{"formula": "clean monoclinic HfO2(001) surface", "case": "surface Hf atom (bonded to 5 O, and to N of the adsorbate; 0.8 Å below the adsorbate-free surface's top heavy atom) beside reacted SiH(NMe2)3 (split into C4H13N2Si (on Hf and O) and C2H6N (on Hf)), coverage = 0.95/nm2", "xc": "r²SCAN on r²SCAN+rVV10 geometries", "remark": "the surface is metastable, as it has a lower form; other products may be lower", "Bader charge of Hf (ground state) [e]": 2.60, "Bader charge of Hf (with the core hole, counting its charge) [e]": 2.70}